We ran rev-vdW-DF2 on HI on the Ru(0001) surface at a 2,4-dimethylpentadienyl precoverage of 1.3 nm⁻² (1.59 nm² cell, dmpd: 2,4-dimethylpentadienyl) (remark: an adsorbed state may be short-lived) and found that its Bader net charge Q_ads is 0.00 e, its ΔΦ_ads is -0.15 eV and its highest harmonic vibrational frequency of the adsorbate is 1451 1/cm.